Calculated properties

Calculations on YScCTe (P-6m2) with HSE yield a calculated E_g^SOC of 0.00 eV. With r²SCAN, we obtain for Y2Co2SnSiC (Cm, no. 8) a Bader partial charge averaged over Y sites of 1.70 e, a Bader partial charge averaged over Co sites of -0.29 e, a Bader partial charge averaged over Sn sites of -0.76 e, a Bader partial charge averaged over Si sites of -0.67 e and a Bader partial charge averaged over C sites of -1.39 e.